FePtNi6 (P4/mmm), neutral Ni-site vacancy (V_{Ni}) (next to 8 Ni and 4 Pt), pure-element reservoirs, 32-atom supercell | DFT-LDA (remark: doubtful: it includes the strain energy of another functional's geometry) | defect formation energy: 1.95 eV
Mg3Sb2 (P-3m1), neutral Sb-site vacancy (V_{Sb}), 45-atom supercell | r²SCAN | mean outward relaxation of the nearest neighbours around the defect: -0.038 Å | maximum host-atom displacement Δr_max: 0.490 Å